Calculated properties

## the gas-phase dissociative ionization e⁻ + C2F5I → CF2ICF2⁺ + F + 2 e⁻, parent molecule: pentafluoroiodoethane
ωB97M-V//ωB97X-D3(BJ) results
thermodynamic threshold energy at 0 K: 13.72 eV

## bare Ru(0001), reaction [C5H14NSi]* + Ta(NMe2)5 → NMe2* + [C5H14NSi]Ta(NMe2)4* (Ta(NMe2)5 = pentakis(dimethylamido)tantalum) at a full inhibitor layer of (dimethylamino)trimethylsilane (bound by SiMe3(NMe2) → SiC5H14N* + ½ H2; 1.9 per nm²), less one molecule per cell,, 1.57 nm² cell, gas at 10 Pa
transition-state theory on r2SCAN+rVV10 results
remark: not checked against measurements; from a constrained structure, not a true saddle; with estimated vibrations
log10 of the prefactor of the reaction from the adsorbed state in s⁻¹ at 250 °C: 9.0
common logarithm of the forward reaction rate coefficient (per second, from the adsorbed state) at 250 °C: -22.6

## reaction Al(CH3CH(CH2)CH3)3F* → Al(CH3CH(CH2)CH3)2F* + CH3CH(CH2)CH3* on Al-terminated γ-TiAl(110)
harmonic transition-state theory on optB88-vdW//rev-vdW-DF2 results
remark: the same calculation in rev-vdW-DF2 missed its lab check on barriers
log10 of the rate constant of the forward reaction in s⁻¹ at 200 °C: 5.3
log10 of the rate constant of the forward reaction in s⁻¹ at 300 °C: 6.7
log10 of the rate constant of the forward reaction in s⁻¹ at 400 °C: 7.7
log10 of the reverse rate constant in s⁻¹ at 300 °C, per site at unit coverages: 6.5

## the reaction AlH3* → AlH2* + H* on W(110)
RPBE//rev-vdW-DF2 results
remark: this method puts whole depositions too far uphill
reaction energy relative to isolated adsorbed species, without coadsorbate interactions: -0.17 eV

## gaseous CH3C(CH2)NCH2, 10 Pa in N2 carrier gas at 100 Pa
unimolecular rate theory on ωB97M(2)//PBE0-D3(BJ) results
remark: the same calculation in ωB97M-V missed its lab check on main-group rates; faster routes may be missing
log₁₀ k_uni,tot (s⁻¹), upper bound for one-step decomposition at T = 100 °C: -31.3
log₁₀ k_uni,tot (s⁻¹), upper bound for one-step decomposition at T = 200 °C: -20.6
log₁₀ k_uni,tot (s⁻¹), upper bound for one-step decomposition at T = 300 °C: -13.6
log₁₀ k_uni,tot (s⁻¹), upper bound for one-step decomposition at T = 400 °C: -8.7
T at which k_uni,max = 0.01 s⁻¹ (upper bound, all one-step unimolecular decomposition channels): 615 °C

## the gas-phase dissociation BCl2(OH2) → BCl2 + H2O
B2GP-PLYP-D3(BJ)//ωB97X-D3(BJ) results
remark: not checked against measurements
BDE at 0 K: 0.27 eV

## Ta3N5 (Cmcm)
r2SCAN+rVV10//rev-vdW-DF2 results
remark: not checked against measurements
ΔH_f(298 K) from Ta(s) and N2(g, 1 bar), harmonic approximation: -1.308 eV/atom

## the gas-phase reaction WF3Cl3 → WF3Cl2 + Cl
CCSD(T)//PBE0-D3(BJ) results
bond dissociation enthalpy (BDE) at 298 K: 249.3 kJ/mol

## isolated neutral Co–Sr atom pair, head-on impact, CM-frame energies, lowest electronic state obtained
scalar-relativistic CCSD(T) results
remark: not checked against measurements; less sure, as one determinant describes the pair poorly
minimum approach distance at an energy of 1 eV: 2.088 Å
minimum approach distance at an energy of 3 eV: 1.741 Å

## wurtzite AlN with Mg on 16.7% of the cation sites and Hf on 16.7% of the cation sites, (0001) film at +1% biaxial strain, one quasi-random Al32Mg8Hf8N48 cell
r2SCAN+rVV10 results
remark: not checked against measurements
lattice parameter a: 3.268 Å
c lattice parameter: 4.976 Å

## isolated neutral Fe–Fe atom pair, lowest-energy state found, with respect to the isolated atoms
scalar-relativistic Hartree-Fock results
remark: not checked against measurements
interatomic potential energy U(r) at r = 2 Å: 2.909 eV

## OH adsorbed on α-cristobalite SiO2(101) with 2.4 OSiMe3 and 2.4 OH per nm², non-dissociative adsorption, θ = 0.61 nm⁻²
rev-vdW-DF2//r2SCAN+rVV10 results
remark: not checked against measurements; one of several forms of this termination; at best metastable, as a reacted form is lower in r2SCAN+rVV10
adsorption energy E_ads (negative = exothermic): -0.67 eV

## CH3C(O)CHC(O)CO adsorbed on Cu(111)
RPBE//rev-vdW-DF2 results
remark: the same calculation in rev-vdW-DF2 missed its lab check
formation energy relative to CH4(g), H2O(g) and H2(g): 9.69 eV

## S in fcc Ag: grain-boundary diffusion, Σ9 (221)[1-10] symmetric tilt
DFT-PBEsol results
remark: the same calculation in r2SCAN missed its lab check
diffusion activation energy along [1-10], including any defect formation: 0.59 eV
diffusion activation energy along [11-4], including any defect formation: 1.03 eV

## B-substituted 3C-SiC (F-43m, 0.926% of the C sublattice, dopant concentration 4.5×10²⁰ cm⁻³), periodic dopants in charge state q = 0, undoped lattice parameters from r2SCAN
DFT-r2SCAN results
remark: not checked against measurements
average linear lattice strain if the cell were allowed to relax: 0.073 %
dopant lattice expansion coefficient β = (Δa/a)/N: 1.64 Å3
calculated ΔE_g from dopant-induced strain only: 0.001 eV

## 2D NbOBr2 (monolayer, NbOI2 prototype), at -2% strain along the metal-oxygen chain axis with the other axis held, relaxed from a polar start
DFT-PBEsol results
remark: not checked against measurements; it has no polar well
calculated VBM–CBM gap: 0.72 eV

## wurtzite AlN with 25% In on the cation sublattice, 0 GPa, one Al36In12N48 quasirandom supercell, spatially uniform +P to −P switching through P6_3/mmc
r2SCAN+rVV10 results
remark: not checked against measurements
polarization reversal barrier: 331.3 meV per formula unit
energy of the switched state relative to the initial state, with the dopant sites unchanged: 1.3 meV per formula unit
ferroelectric polarization P_s along c, half of the total reversal 2P_s: 127.7 μC/cm2

## 2-atom W cluster on bare β-Si3N4(0001), most favorable lying-down configuration
r2SCAN+rVV10 results
remark: the surface is metastable, as it has a lower form; the flat form isn't level
shortest intracluster W–W distance: 2.35 Å
minimum distance to surface N atoms: 1.96 Å
net atomic charge summed over the cluster, Bader method: 1.72 e
total Hirshfeld spin moment of the cluster: 1.3 μ_B
adhesion energy of the cluster to the support, without cluster relaxation energy (positive = attractive): 10.04 eV

## gas-phase reaction SnH3(OtBu) → SnH3(OH) + Me2C=CH2
transition-state theory on ωB97M(2)//PBE0-D3(BJ) results
remark: not checked against measurements
log10(k∞/s⁻¹) at 200 °C: -13.1
log10(k∞/s⁻¹) at 300 °C: -8.3
log10(k∞/s⁻¹) at 400 °C: -5.0

## amorphous TiO2 with 4.1 OH/nm², reaction O-H* + Ru(EtCp)2 → O-Ru(EtCp)* + EtCpH (Ru(EtCp)2 = bis(ethylcyclopentadienyl)ruthenium) at a full inhibitor layer of acetylacetone (enol) (bound by Hacac + OH* → C5H7O2* + H2O; 2.0 per nm²), in-plane cell area 1.46 nm², pressure of the gas 10 Pa
transition-state theory on r2SCAN+rVV10 results
remark: not checked against measurements; from a constrained structure, not a true saddle; one patch of a glass that a learned potential made; with estimated vibrations
Arrhenius E_a of the reaction from the adsorbed state at 250 °C: 3.14 eV
log10 of the prefactor of the reaction from the adsorbed state in s⁻¹ at 250 °C: 12.7
common logarithm of the forward reaction rate coefficient (per second, from the adsorbed state) at 250 °C: -17.5
log10 of the rate constant of the reverse reaction in s⁻¹ at 250 °C: 3.0
log10 of the reactive uptake coefficient at 250 °C: -26.0

## reaction MoO2I2(g) + 3 BH3(g) → Mo(s) + BHI2(g) + 2 BH2OH(g) + H2(g)
ωB97M-V with measured sublimation enthalpies results
remark: this method missed its lab check
heat of reaction at 298 K (ΔH): -5.07 eV

## glassy InGaZnO4, O atom (bonded to 3 Ga; 2.86 Å from the defect) at interstitial H (charge +1; as a hydroxyl; nearest metals Ga at 2.4 Å, Ga at 2.7 Å, Zn at 2.7 Å, Ga at 2.8 Å and Ga at 3.2 Å)
DFT-r2SCAN results
remark: not checked against measurements; a learned potential made the glass; includes a lasting rearrangement of the glass; without the cell's charged background, about 0.2 eV higher per unit of positive charge; with the core hole its sign may differ
initial-state chemical shift of the O 1s binding energy from its mean in the defect-free film: -0.01 eV
initial-state oxygen 1s core-electron binding energy minus that of the same atom without the defect: -0.09 eV

## a (001) superlattice of anatase TiO2 and GeO2, 2 and 2 cation planes in turn, stress-free
DFT-PBEsol results
remark: not checked against measurements
energy relative to 0.5 anatase TiO2 + 0.5 rutile GeO2: 134.7 meV per formula unit

## ZnEt2 adsorbed on amorphous Al2O3 with 7.2 OH per nm², non-dissociative adsorption, θ = 0.45 nm⁻²
RPA+rSE@PBEsol//r2SCAN+rVV10 results
remark: not checked against measurements; one small patch, and a learned potential made the glass; the surface is metastable, as it has a lower form; at best metastable, as a reacted form is lower in r2SCAN+rVV10
adsorption energy E_ads (negative = exothermic): -1.04 eV